In6AlPSb6 (P1) / GGA-PBEsol / lattice constant a 6.386 Å / lattice constant b 7.791 Å / lattice constant c 10.07 Å
orthorhombic Nb₅Cr (Cmmm, no. 65), substitutional Zr impurity at the Nb site (site 2 of 3), 5% Zr substitution / r²SCAN / lattice constant a 4.736 Å / lattice constant b 13.38 Å / lattice constant c 3.243 Å / mean distance from the doped site to its 14 nearest neighbours 3.054 Å / change in volume per atom 1.023 %
tetragonal CaPd₆Bi (P4/mmm, no. 123), substitutional Sr impurity at the Ca site, 1/4 substitution / r²SCAN / lattice constant a 4.120 Å / lattice constant c 8.164 Å / mean distance from the doped site to its 12 nearest neighbours 2.971 Å / change in volume per atom 1.130 %
cubic SiC₂N₄ (Pn-3m, no. 224), substitutional Co impurity at the C site, 1/16 substitution / r²SCAN / lattice constant a 6.604 Å / mean distance from the doped site to its 2 nearest neighbours 1.636 Å / change in volume per atom -1.759 %
hexagonal LaIrSb (P-62m, no. 189) / GGA-PBEsol / lattice constant a 7.473 Å / lattice constant c 4.177 Å / density 11.17 g/cm³ / mean distance to the nearest neighbour 2.897 Å / shortest distance between two atoms 2.812 Å
orthorhombic AgInPtO₄ (Imma, no. 74), substitutional Hg impurity at the Ag site, 1/4 substitution / r²SCAN / lattice constant a 6.301 Å / lattice constant b 6.615 Å / lattice constant c 9.156 Å / mean distance from the doped site to its 4 nearest neighbours 2.306 Å / change in volume per atom 1.026 %
B-tantala, substitutional Te impurity at the Ta site, 1/8 substitution / r²SCAN / lattice constant a 12.86 Å / lattice constant b 4.883 Å / lattice constant c 5.544 Å / mean distance from the doped site to its 6 nearest neighbours 2.051 Å / change in volume per atom 0.897 %
monoclinic BiAs₃S₆ (P2₁/m, no. 11), substitutional Sb impurity at the S site (site 1 of 6), 1/24 substitution / r²SCAN+D3(BJ) / lattice constant a 11.26 Å / lattice constant b 3.709 Å / lattice constant c 11.62 Å / mean distance from the doped site to its 3 nearest neighbours 2.740 Å / change in volume per atom 1.917 %